When the (111) surface of Zr2MnGe2 (P4/mbm) is calculated with r2SCAN, the specific surface energy is 1.7 J m-2.
When the (213) surface of Ir3Ni (I4/mmm, #139) is calculated with r2SCAN, the work function Φ is 5.1 eV.
We ran r2SCAN+rVV10 on the (100) surface of AlHg2Mg2LiS6 (P1, #1) and found that its specific surface energy is 0.5 J m-2.
We ran r2SCAN on ordered Zr2W1.5Mo1.5Si (P-6m2, #187) and found that its formation energy per atom is -0.3 eV/atom.
When GeTe2 (P-3m1, #164) is calculated with r2SCAN+rVV10, the bulk modulus B_0 is 59 GPa.
We ran r2SCAN+rVV10 on InGeI3 (Pnma, #62) and found that its formation energy per atom is -0.4 eV/atom.
When Hf4Sc3N8 (R-3m, #166) (no spin) is calculated with r2SCAN+rVV10, the crystallographic density D_x is 9.08 g/cc, the cohesive energy is 7.21 eV/atom and the N(E_F) is 0.13 per eV per atom.
When ordered Cd0.5Zn0.5In2Se2S2 (Pm, #6) is calculated with r2SCAN+rVV10, the hydrogenic donor binding energy is 18.5 meV, the effective donor Bohr radius a_D is 35.7 Å and the static dielectric constant for point-charge screening is 10.9.
When HfLi2GeO5 (P4/nmm, #129) is calculated with DD-RSH-CAM with spin-orbit coupling, the computed smallest vertical gap relative to the band gap E_g, both from DD-RSH-CAM is 0.08 eV.
When the (230) surface of CdCu2SiS4 (Pc, #7) is calculated with r2SCAN (remark: perhaps lowered by a distortion), the specific surface energy is 0.4 J m-2.
We ran r2SCAN+rVV10 on tetragonal YOCl and found that its self-trapping energy of the hole polaron is 0.55 eV and its depth of the in-gap state of the self-trapped hole is 1.48 eV.
We ran r2SCAN+U+rVV10 on the (311) surface of CuY2O4 (Cmce, #64) and found that its IP is 5.8 eV.
When MgCu14O16 (P-1, #2) is calculated with r2SCAN+U+rVV10, the formation energy per atom is -0.9 eV/atom.
We ran r2SCAN on Co5Mn2Si12 (I4/mmm, #139) and found that its formation energy per atom is -0.3 eV/atom.
We ran PBEsol on the (20-1) surface of AlTa3Si5 (C2, #5) and found that its specific surface energy is 2.2 J m-2.
We ran r2SCAN on Zr4Au2C3 (P4/mmm) (remark: the magnetic order is undecided) and found that its magnetic moment is 0.1 μB per atom.
We ran PBEsol on the (20-21) surface of MAX-phase AlCr2C (no spin) and found that its specific surface energy is 2.5 J m-2.
We ran r2SCAN+rVV10 on SnTeO4F2 (Pbcn, #60) and found that its volume is 12 Å3/atom.
When ordered In0.2Ga0.8As (P21, #4) is calculated with the study of doping limits (r2SCAN+rVV10, against HSE06's band edges), the p-type Fermi-level pinning energy above the valence-band maximum is -0.94 eV and the n-type Fermi-level limit below E_C is -0.33 eV.
When Al6MgSiAs8 (P-42m, #111) is calculated with HSE06, the computed electronic band gap is 2.0 eV.
When a neutral missing boron atom (v_B) in EuB2O4 (C2/c, #15) is calculated with r2SCAN, the change in net magnetic moment per vacancy is -3 μ_B.
When Ag3Pd (Pmm2, #25) is calculated with r2SCAN, the volume is 17 Å3/atom.
When ZnGa2SnP4 (I-4) is calculated with r2SCAN, the shear modulus μ is 50 GPa and the E-modulus is 125 GPa.
When Ru2ThBaSi2 (Pmma, #51) is calculated with r2SCAN, the surface energy of the most stable facet and termination is 0.26 J m-2 and the work function ϕ of the energetically favoured termination of the easiest-to-form crystal face is 2.06 eV.